First-principles data

Within HSE06 ΔSCF on r2SCAN+rVV10 geometries, an F atom (bonded to Mo; one of 2 alike) of intact adsorbed MoF6 on (1̄11) face of monoclinic-phase HfO₂ hydroxylated to 2.3 terminal and 2.3 bridging OH nm⁻² with 2.3 coadsorbed H₂O nm⁻² (at a coverage of 0.76/nm²) (remark: its lab check passed, but had no case like this; a bond of the surface opens; less sure, as electrons probably drifted into a level that the hole pulls down) is found to have an EB(F 1s) (adsorbate-free surface E_vac = 0, calibrated to one experimental line) of 689.74 eV.
Within HSE06 ΔSCF on r2SCAN+rVV10 geometries, a Cl atom (bonded to In; accepting 2 H bonds from O) of intact adsorbed InMe2Cl on hydroxylated α-cristobalite SiO₂(101) (single silanols, 4.9 OH/nm²) (at a coverage of 0.61/nm²) (remark: not checked against measurements) is found to have a core-level Cl 2p3/2 binding-energy shift (relative to Cl bonded to In in gaseous InMe2Cl) of -0.19 eV.